Calculated properties

- elementary step O₃* → O₂* + O* on C₂H₅-covered Ru(0001) with 2.9 preadsorbed C₂H₅ per nm², in-plane cell area 1.02 nm²: r²SCAN+rVV10//rev-vdW-DF2 (remark: the same calculation in rev-vdW-DF2 missed its lab check on clean surfaces' barriers; an adsorbed state may be short-lived; it may split as it lands; the layer rearranges into a higher form than its reference, and a lower one may exist; the search may have missed a lower arrangement of the layer; no saddle, as the path falls straight to the products; a reactant or product has no intact minimum) maximum energy along the proposed path relative to the separately adsorbed products 3.69 eV
- elementary step O₃* → O₂* + O* on CO-covered Ir(111) with 7.8 preadsorbed CO per nm², in-plane cell area 1.03 nm²: RPBE//rev-vdW-DF2 (remark: the layer rearranges into a higher form than its reference, and a lower one may exist; no saddle, as the path falls straight to the products) maximum energy along the proposed path relative to the separately adsorbed products 1.92 eV, E_max of the proposed path vs. gas-phase reactant -0.94 eV
- reaction Al(CH₃)₃* → Al(CH₃)₂* + CH₃* on Al/Ir-terminated IrAl(110) precovered with 2.9 PF₃ per nm², in-plane cell area 1.02 nm²: RPBE//rev-vdW-DF2 (remark: a bond is so stretched that an adsorbate may be little more than its pieces; no saddle, as the path falls straight to the products) maximum energy along the proposed path relative to the separately adsorbed products 1.09 eV
- the reaction Si2H6* → SiH3SiH2* + H* on Co/Si-terminated CoSi(100) precovered with 3.4 CO per nm², 1.17 nm² cell: r²SCAN+rVV10//rev-vdW-DF2 (remark: the same calculation in rev-vdW-DF2 missed its lab check on clean surfaces' barriers; no saddle was found on the path; the slab's lower magnetic state isn't used; the top lies below the separated reactants or products) maximum energy along the proposed path relative to the separately adsorbed products 0.58 eV, E_max of the proposed path vs. gas-phase reactant -2.71 eV
- SiH₂I₂* → SiH₂I* + I* step on CoSi₂(111) with Si termination and 3.4 EtCp per nm² preadsorbed, in-plane cell area 1.49 nm²: r²SCAN+rVV10//rev-vdW-DF2 (remark: the same calculation in rev-vdW-DF2 missed its lab check on clean surfaces' barriers; the layer rearranges into a higher form than its reference, and a lower one may exist; the layer has a lower arrangement that the search missed; a lower path may have been missed; no saddle, and the path may rise further) maximum energy along the proposed path relative to the separately adsorbed products 3.13 eV
- dissociation of adsorbed Al(CH₃)₂ into adsorbed Al(CH₃) and CH₃ on mixed Al/Co-terminated CoAl(110) precovered with 14.3 aluminum atoms per nm², in-plane cell area 0.91 nm²: r²SCAN+rVV10//rev-vdW-DF2 (remark: the same calculation in rev-vdW-DF2 missed its lab check on clean surfaces' barriers; no saddle, as the path falls straight to the products; the slab's lower magnetic state isn't used; the top lies below the separated reactants or products) maximum energy along the proposed path relative to the separately adsorbed products 1.03 eV